Mg2N4SiSn (I-4, tetragonal), Al_Si defect, under -1.5% of biaxial strain in the (001) plane, 1 in 4 by LDA => total magnetic moment per cell 1 Bohr magnetons, maximum spin magnetic moment on a single atom 0.158 Bohr magnetons
La2Ni3ZnSi4 (P-4m2), neutral Si vacancy (site 3 of 3), 30-atom cell, from the pure elements by r²SCAN => ΔEf 2.6 eV
CaHf3Pd12 (P4/mmm, tetragonal), V_Hf^{0} defect (site 1 of 2), 32-atom cell, from the pure elements by PBEsol => ΔEf 5.3 eV
Ti2MoC3 (Pnma), Hf substituting for Ti (site 1 of 2), 1 in 16 by HSE06 => density of states within about 0.4 eV of the Fermi energy 0.241 states/eV per atom
CuIn3Ni (P3m1, trigonal), Zn_In defect (next to 3 Cu, 6 In and 2 Ni), 1 in 18 by r²SCAN => density of states within about 0.4 eV of the Fermi energy 0.232 states/eV per atom
HfO6Sr2Zr (I4/m, tetragonal) by r²SCAN => volume 14 Å³ per atom
half-Heusler AuErSn, Li_i^{0} defect, 24-atom cell by HSE06 (remark: doubtful) => density of states within about 0.4 eV of the Fermi energy 0.151 states/eV per atom
Hf6InPb (P-6m2, hexagonal) by WC => density of states within about 0.4 eV of the Fermi energy 0.818 states/eV per atom
CaRhGe3 (I4mm), Zr substituting for Ca, 1 in 5 by HISS => density of states within about 0.4 eV of the Fermi energy 0.241 states/eV per atom
double perovskite GeLa2MgO6, As_O defect, 1 in 18 by r²SCAN (remark: doubtful) => total magnetic moment per cell 0.125 Bohr magnetons, maximum spin magnetic moment on a single atom 0.043 Bohr magnetons
orthorhombic AlBN2 (Imm2), Zn incorporated on the B sublattice (site 1 of 3), 25% Zn by r²SCAN+D3(BJ) (remark: doubtful) => calculated largest spacing between adjacent energy levels near the Fermi level 1.933 eV
AlSb (0 1 0) surface (Cm, monoclinic), 6.4 Å film by HSE06 (remark: doubtful: it includes the strain energy of another functional's geometry) => surface energy per unit area 0.3 J m⁻²
NaAlSe2 (I4/mcm), (100) surface, 11.3 Å film by r²SCAN => surface energy per unit area 0.2 J m⁻²
wurtzite-stannite Cu2GeMnS4, V_Ge^{0} defect, 32-atom cell by vdW-DF => total magnetic moment per cell 16 Bohr magnetons, maximum spin magnetic moment on a single atom 4.067 Bohr magnetons
Ga3Al3N5P (Cm), neutral Al-on-Ga antisite (site 1 of 3), 36-atom cell by PBEsol => density of states within about 0.4 eV of the Fermi energy 0.028 states/eV per atom
AgSSb (1 0 0) surface (Pnma, orthorhombic), 18.5 Å film by LDA (remark: doubtful: it includes the strain energy of another functional's geometry) => surface energy per unit area 0.4 J m⁻²
AgCuSi2Sr (I-4m2, tetragonal), Zn_Si defect, 1 in 10 by HSE06 => density of states within about 0.4 eV of the Fermi energy 0.281 states/eV per atom
PdIn (P6/mmm), Mg substituting for In (site 2 of 2), 1 in 18 by r²SCAN => a-axis lattice constant 5.599 angstrom, lattice constant c 4.475 angstrom, average nearest-neighbor distance at the 6-coordinate dopant site 2.754 angstrom, relative change in mean atomic volume -0.313 %
CLi2N2 (1 0 0) surface (I4/mmm, tetragonal), 7.3 Å film by PBE0@PBE => calculated bandgap 5.2 eV
CdO (Fm-3m, cubic), Na_Cd defect, 6.25% Na by PBEsol => density of states within about 0.4 eV of the Fermi energy 0.439 states/eV per atom
InRu3Sc2 (Cmmm, orthorhombic), In_Sc^{0} defect, 24-atom cell, from the pure elements by vdW-DF-cx (remark: doubtful: it includes the strain energy of another functional's geometry) => ΔEf 1.4 eV
CrFe2Mn5Mo4 (C2/m, monoclinic) by PBEsol (remark: doubtful: the average over energy may be far from the value at the Fermi level itself, and can even change the other way) => density of states within about 0.4 eV of the Fermi energy 1.239 states/eV per atom
CoIn (10-11) surface (P6/mmm, hexagonal), 10.4 Å film by r²SCAN => surface energy per unit area 1.3 J m⁻²
S3SeSnTa (P3m1, trigonal), V_S^{0} defect (site 2 of 3), 24-atom cell by rVV10 (remark: doubtful) => density of states within about 0.4 eV of the Fermi energy 0.347 states/eV per atom